Simulation summary

Compound & System & Theory & Remark & Result \\
\hline
Se diffusion along the coincidence interface of Rh(111) with Al-terminated α-Al₂O₃(0001) & matched at 3:1 surface cells, rotated by 30°, Al2O3 strained by -2.2% and -2.2% & PBEsol & the same calculation in r2SCAN missed its lab check; an idealized interface; the cell's two interfaces act on each other across the thin layer & energy of substitutional Se above the most favourable Se configuration there 0.00 eV; energy of the Se–vacancy complex on Rh sites above the most stable Se configuration there 0.45 eV \\
free-standing (0001) La₂O₃ slab (hexagonal, P-3m1) comprising 6 cation layers & indexed on a 3.9 × 3.9 × 6.1 Å cell, 2×2 cell, bare, doped with 1 Y for La per 53 Å² cell, dopants in the second cation layer & one-shot HSE06 on r2SCAN+rVV10 orbitals and geometries & the same calculation in r2SCAN+rVV10 missed its lab check & segregation energy of Y dopants from mid-film sites (negative if energetically favourable) -0.135 eV per Y \\